Computed values

Ru$_{2}$Ir$_{3}$ in C2/c, (112)-oriented surface by r2SCAN -> workfunction 5.2 eV
Y$_{3}$AlO in Pm$\bar{3}$m, (110)-oriented surface by r2SCAN+rVV10 -> workfunction 2.9 eV
MgHfIr$_{2}$ in Fm$\bar{3}$m, (110)-oriented surface by PBEsol -> workfunction 4.5 eV
alpha-Ti in P63/mmc, (10-12) surface by r2SCAN -> workfunction 3.5 eV; vs lab value: Ti (P63/mmc): work function 4.1 eV (approximate value, photoelectric threshold)
Y5Ir2O12 in C2/m, (11-2) surface by r2SCAN+rVV10 -> workfunction 4.6 eV
silver antimony ditelluride in R$\bar{3}$m, (10$\bar{1}$4)-oriented surface by PBEsol -> workfunction 4.3 eV
YPdCu in Pmma, (110) surface by r2SCAN -> workfunction 3.5 eV
Cu$_{6}$Al$_{5}$ in Cmmm, (112)-oriented surface by r2SCAN -> workfunction 4.5 eV
Zn$_{5}$Al$_{7}$ in P$\bar{3}$m1, (01$\bar{1}$4)-oriented surface by r2SCAN -> workfunction 4.2 eV
Nb$_{3}$Ni$_{3}$Ga$_{2}$ in Cmcm, (131)-oriented surface, spin polarization neglected by r2SCAN -> workfunction 4.4 eV
Zr$_{6}$ON$_{2}$ in Pnnm, (013)-oriented surface by r2SCAN -> workfunction 3.4 eV
CaPtGe in Pnma, (101)-oriented surface by r2SCAN -> workfunction 2.9 eV
Hf$_{2}$Nb$_{2}$C$_{3}$ in C2/m, (31$\bar{1}$)-oriented surface by r2SCAN -> workfunction 3.8 eV
Zr2Co3Si5 in Ibam, (101) surface by r2SCAN -> workfunction 4.4 eV
ordered Zr$_{1.5}$Ti$_{0.5}$Cu in P4mm, (110)-oriented surface by r2SCAN -> workfunction 3.8 eV
YNi$_{2}$Ge$_{3}$ in I4/mmm, (114)-oriented surface, spin polarization neglected by r2SCAN -> workfunction 4.1 eV
MgZr8 in Cmcm, (061) surface by PBEsol -> workfunction 3.9 eV
MgNiIn in P63/mmc, (10-12) surface, no spin by r2SCAN -> workfunction 4.0 eV
Fe$_{5}$Co$_{4}$ in I4/mmm, (105)-oriented surface by r2SCAN -> workfunction 4.3 eV
Lu$_{2}$In in P6$_{3}$/mmc, (10$\bar{1}$0)-oriented surface by r2SCAN+rVV10 -> workfunction 3.7 eV
SmZrPt6 in P4/mmm, (113) surface by r2SCAN -> workfunction 4.4 eV
orthorhombic neodymium palladium germanide NdPd2Ge in Pnma, orthorhombic, (100) surface plane by r2SCAN -> workfunction 2.8 eV
Ti2Pd2Pt in Cmcm, (001) surface by r2SCAN+rVV10 -> workfunction 4.4 eV
Ta$_{2}$Ni$_{3}$Ru$_{3}$ in Pmmm, (111)-oriented surface by r2SCAN -> workfunction 4.5 eV